Si: the Si(001) surface with 1 C and 2 O added, structure b9dd57 by PBEsol => energy relative to the starting structure -0.41 eV